DFT results

According to r²SCAN ΔSCF, an O atom (of a hydroxyl; neighbours Zn at 1.98 Å (which has 4 O), In at 2.15 Å (5 O), In at 2.31 Å (4 O); H at 0.967 Å; 0.97 Å from the defect) at interstitial H (charge -1; as a hydroxyl; nearest metals Zn at 2.5 Å, In at 2.7 Å, In at 2.7 Å, Zn at 3.1 Å and In at 3.3 Å) in low-density amorphous structure of InGaZnO4 at 5.24 grams per cubic centimetre (remark: a learned potential made the glass; it may ionize in a larger cell; metals trap two of the electrons, and in HSE06 such forms are almost never as stable as charge +1; includes a lasting rearrangement of the glass; without the cell's charged background, about 0.2 eV higher per unit of positive charge) has a core-electron binding energy shift ΔCEBE of O 1s from the O mean in the defect-free film of 1.09 eV.